First-principles data

La4RhZn (F-43m) by r²SCAN => 3d orbital population per Zn atom (occupied states) 10, occupied Zn 3d band center relative to the Fermi level -6.90 eV
Mg5In2Sn (I4/mmm) by r²SCAN => 5p orbital population per Sn atom (occupied states) 4.1, occupied Sn 5p band center relative to the Fermi level -2.86 eV
CuAuO2 (C2/m) by r²SCAN => 3d orbital population per Cu atom (occupied states) 9.1, occupied Cu 3d band center relative to the Fermi level -3.19 eV, 5d orbital population per Au atom (occupied states) 9.3, occupied Au 5d band center relative to the Fermi level -3.79 eV, 2p orbital population per O atom (occupied states) 5.0, occupied O 2p band center relative to the Fermi level -4.46 eV
BaNi2In2 (C2/m) by r²SCAN => 5p orbital population per Ba atom (occupied states) 5.9, occupied Ba 5p band center relative to the Fermi level -13.60 eV, 3d orbital population per Ni atom (occupied states) 9.0, occupied Ni 3d band center relative to the Fermi level -1.56 eV, 5s orbital population per In atom (occupied states) 1.4, occupied In 5s band center relative to the Fermi level -5.65 eV
Ca8Ga2Si (C2/m) by r²SCAN => 4s orbital population per Ga atom (occupied states) 1.6, occupied Ga 4s band center relative to the Fermi level -5.96 eV, 4p orbital population per Ga atom (occupied states) 3.8, occupied Ga 4p band center relative to the Fermi level -1.29 eV, 3p orbital population per Si atom (occupied states) 4.3, occupied Si 3p band center relative to the Fermi level -1.92 eV
BaSrSnGe (Amm2) by r²SCAN => 5p orbital population per Ba atom (occupied states) 6.0, occupied Ba 5p band center relative to the Fermi level -14.10 eV, 5s orbital population per Sn atom (occupied states) 1.6, occupied Sn 5s band center relative to the Fermi level -7.29 eV, 5p orbital population per Sn atom (occupied states) 3.5, occupied Sn 5p band center relative to the Fermi level -2.08 eV
Cs3Rb3NiF8 (R-3m) by r2SCAN+U => 5p orbital population per Cs atom (occupied states) 5.9, Cs 5p-band center vs. VBM (occupied states) -6.48 eV, 4p orbital population per Rb atom (occupied states) 6.0, Rb 4p-band center vs. VBM (occupied states) -8.72 eV, 3d orbital population per Ni atom (occupied states) 8.1, Ni 3d-band center vs. VBM (occupied states) -1.42 eV
La3SbN (P6_3/mmc) by r2SCAN+rVV10 => 5d orbital population per La atom (occupied states) 2.0, occupied La 5d band center relative to the Fermi level -2.13 eV, 4f orbital population per La atom (occupied states) 0.2, occupied La 4f band center relative to the Fermi level -2.09 eV, 5s orbital population per Sb atom (occupied states) 1.5, occupied Sb 5s band center relative to the Fermi level -9.46 eV
Pt2ZnAl (I4/mmm) by r²SCAN => 5d orbital population per Pt atom (occupied states) 9.1, occupied Pt 5d band center relative to the Fermi level -4.27 eV, 3d orbital population per Zn atom (occupied states) 10, occupied Zn 3d band center relative to the Fermi level -8.04 eV, 3p orbital population per Al atom (occupied states) 2.5, occupied Al 3p band center relative to the Fermi level -5.11 eV
YCo2GeB (I4mm) by r²SCAN => 4p orbital population per Ge atom (occupied states) 3.0, occupied Ge 4p band center relative to the Fermi level -3.51 eV, 2p orbital population per B atom (occupied states) 2.6, occupied B 2p band center relative to the Fermi level -3.42 eV
C10H12Br2O2 (P-1) by r2SCAN+rVV10 => 4p orbital population per Br atom (occupied states) 5.1, Br 4p-band center vs. VBM (occupied states) -2.46 eV
Ca3Au4Zn2 (C2/m) by r²SCAN => 5d orbital population per Au atom (occupied states) 9.8, occupied Au 5d band center relative to the Fermi level -4.80 eV, 3d orbital population per Zn atom (occupied states) 10, occupied Zn 3d band center relative to the Fermi level -7.54 eV
AmPN3 (C2221) by r²SCAN => 6d orbital population per Am atom (occupied states) 1.4, occupied Am 6d band center relative to the Fermi level -3.78 eV, 5f orbital population per Am atom (occupied states) 6.1, occupied Am 5f band center relative to the Fermi level -1.42 eV, 3p orbital population per P atom (occupied states) 1.3, occupied P 3p band center relative to the Fermi level -6.36 eV
MgMoNi6 (P4/mmm) by r²SCAN => 4d orbital population per Mo atom (occupied states) 5.4, occupied Mo 4d band center relative to the Fermi level -3.92 eV, 3d orbital population per Ni atom (occupied states) 8.9, occupied Ni 3d band center relative to the Fermi level -2.24 eV
NaBiSn2S4 (Fmm2) by r²SCAN => 6s orbital population per Bi atom (occupied states) 1.9, occupied Bi 6s band center relative to the Fermi level -11.62 eV, 6p orbital population per Bi atom (occupied states) 2.2, 5s orbital population per Sn atom (occupied states) 1.9, occupied Sn 5s band center relative to the Fermi level -6.26 eV, 5p orbital population per Sn atom (occupied states) 1.7
DyAgSb2 (P4/nmm) by r²SCAN => 5d orbital population per Dy atom (occupied states) 2.2, occupied Dy 5d band center relative to the Fermi level -2.63 eV, 4d orbital population per Ag atom (occupied states) 9.8, occupied Ag 4d band center relative to the Fermi level -4.86 eV, 5s orbital population per Sb atom (occupied states) 1.6, occupied Sb 5s band center relative to the Fermi level -9.40 eV